{"compound": "4H-SiC", "system": "boron–vacancy defect pair (B_C–V_C), both on k sites of C, spin moment 0 μB in charge state +1 and 1 μB in charge state 0", "method": "HSE06", "remark": "such barriers missed their lab check, and real ones can be far lower", "nonradiative electron capture barrier in the Marcus approximation, charge state +1 before capture [eV]": 0.13, "classical hole capture barrier at charge 0 from the configuration coordinate diagram [eV]": 0.85, "activation barrier for capture of a hole at charge 0, Marcus model [eV]": 0.72}